hexagonal-diamond germanium, -1.2% biaxial strain in the (11-20) plane by vdW-DF3-opt2 → energy relative to the unstrained cell 3.051 meV/atom, mean in-plane stress, positive in tension -1.814 GPa
NaIrS2 (R3m) by DFT (PBEsol) → mean electron mass 0.34 electron masses